Computed values

PET-OMat-S (machine-learned potential) run on intermetallic Cd2AgIn (F-43m) finished: lowest ω_opt(Γ) (< 0 if imaginary) = 56.81 cm⁻¹
GGA-PBE run on intermetallic IrRh2Co9 (P-62m), +0.75% biaxial strain in the (0001) plane finished: strain perpendicular to the (0001) plane = -0.449 %
PBE+D3 run on BaBrI (F-43m) finished: lowest ω_opt(Γ) (< 0 if imaginary) = 75.40 cm⁻¹
PET-OMat-S (machine-learned potential) run on Ti2IrNiSi2 (titanium iridium nickel silicide) (P2_1/m), +1.5% uniaxial strain along [001], other dimensions held finished: ΔE vs. the undeformed cell = 2.943 meV per atom, uniaxial stress (+ tensile, − compressive) = 4.480 GPa